Calculated properties

At the r2SCAN meta-GGA level, Zr7C6 (R-3m) shows a ρ_calc of 6.44 g/cc, an energy above the convex hull of competing phases of 49 meV per atom, an E_coh of 7.52 eV per atom and a total DOS at the Fermi energy of 0.14 per eV per atom.
According to r2SCAN+rVV10, Mg19Cd5Te23 (Amm2) has a ρ_calc of 4.20 g/cc and an E_coh of 2.98 eV per atom.
According to r2SCAN+U, triclinic CuMo11O48Ta12 (P1) has a ρ_calc of 7.84 g/cc and an energy above the convex hull of competing phases of 39 meV per atom.
According to r2SCAN meta-GGA, Mo3ON (P-3m1) has a ρ_calc of 8.51 g/cc, an energy above the convex hull of competing phases of 101 meV per atom, an E_coh of 5.65 eV per atom and a total DOS at the Fermi energy of 0.42 per eV per atom.
According to r2SCAN meta-GGA, monoclinic H8N4Th5 (C2/c) has a ρ_calc of 8.93 g/cc and an E_coh of 5.15 eV per atom.
According to r2SCAN+rVV10, tetragonal As4BaMo16Ta18 (P4/mmm) has a ρ_calc of 12.57 g/cc and a total DOS at the Fermi energy of 0.47 per eV per atom.
According to r2SCAN meta-GGA, tetragonal GeW3 (P4/mmm) has a ρ_calc of 16.69 g/cc, an energy above the convex hull of competing phases of 60 meV per atom, an E_coh of 6.89 eV per atom and a total DOS at the Fermi energy of 0.36 per eV per atom.
At the r2SCAN meta-GGA level, CuTi4S8 (F-43m) shows a ρ_calc of 3.48 g/cc, an energy above the convex hull of competing phases of -3 meV per atom, an E_coh of 4.99 eV per atom and a total DOS at the Fermi energy of 0.44 per eV per atom.
At the r2SCAN meta-GGA level, rhombohedral Ba2O6ThTi (R-3) shows a ρ_calc of 7.00 g/cc, an energy above the convex hull of competing phases of 74 meV per atom and an E_coh of 6.66 eV per atom.
At the r2SCAN meta-GGA level, orthorhombic GePd3SbSn (Pnma) shows a ρ_calc of 9.29 g/cc, an E_coh of 4.06 eV per atom and a total DOS at the Fermi energy of 0.364 per eV per atom.
According to r2SCAN meta-GGA, cubic C4Hf3Zr (Pm-3m) has a ρ_calc of 11.08 g/cc, an energy above the convex hull of competing phases of 4 meV per atom, an E_coh of 7.97 eV per atom and a total DOS at the Fermi energy of 0.12 per eV per atom.
According to r2SCAN+rVV10, orthorhombic AlLi3Te3 (Cmc21) has a ρ_calc of 3.82 g/cc and an E_coh of 3.23 eV per atom.